Calculated properties

| Formula | Case | Theory | Remark | ¹¹⁵In C_Q [MHz] |
|---|---|---|---|---|
| a-InGaZnO4 | In atom (bonded to 5 O and 1 H; to 6 O without the defect; 2.08 Å from the defect) at an O vacancy holding one H (charge -1; as H on metal; the missing O was bonded to 3 In and 1 Zn; nearest metals Zn at 1.5 Å, Zn at 1.7 Å, Zn at 1.8 Å, Zn at 2.4 Å and Zn at 3.2 Å) | HSE06 on r2SCAN geometries | such values missed their lab check, which had only other elements; a learned potential made the glass; metals trap two of the electrons, and in HSE06 such forms are almost never as stable as charge +1; includes a lasting rearrangement of the glass | 154 |